{"formula": "OH-terminated α-Al2O3(0001) with a bridging OH density of 15.3 nm⁻²", "case": "ordered monolayer of the silanetriol C12H28O3Si (O-H* + R-Si(OH)3 → O-Si(OH)2R* + H2O, R = dodecyl)", "xc": "rev-vdW-DF2", "remark": "not checked against measurements; the silanes aren't cross-linked; a small difference, which magnifies errors", "ΔE_rxn per additional molecule for a coverage change from 3.41 to 5.11 nm⁻² (exothermic if negative) [eV]": 0.0}
{"formula": "amorphous SiO2 with 4.1 OH/nm²", "case": "inhibitor layer of isopropanol (bound by iPrOH → C3H7O* + H*, opening a bond of the surface), in-plane cell area 1.45 nm²", "xc": "r2SCAN+rVV10", "remark": "this method missed its lab check on layers' densities and losses; one patch of a glass that a learned potential made; sensitive to the site; the slab has a lower form; this layer may not form", "reaction energy per molecule for raising the grafting density from 0 to 0.7 nm⁻² [eV]": -1.43}
{"formula": "clean TiN(100) surface", "case": "ordered monolayer of the phosphonic acid C11H25O3P (R-PO(OH)2 → RPO3H* + ½ H2, R = undecyl)", "xc": "rev-vdW-DF2", "remark": "not checked against measurements; a small difference, which magnifies errors", "ΔE_rxn per additional molecule for a coverage change from 3.20 to 3.74 nm⁻² (exothermic if negative) [eV]": -4.2, "ΔE_rxn per additional molecule for a coverage change from 3.74 to 4.48 nm⁻² (exothermic if negative) [eV]": -4.1}
{"formula": "bare monoclinic HfO2(001) substrate", "case": "ordered monolayer of the sulfonic acid C18H38O3S (R-SO3H → RSO3* + H*, R = octadecyl, H* on a surface anion)", "xc": "r2SCAN+rVV10 on rev-vdW-DF2 geometries", "remark": "not checked against measurements; a small difference, which magnifies errors; at one density or more, includes a rearrangement of the surface", "ΔE_rxn per additional molecule for a coverage change from 2.53 to 3.79 nm⁻² (exothermic if negative) [eV]": -4.7}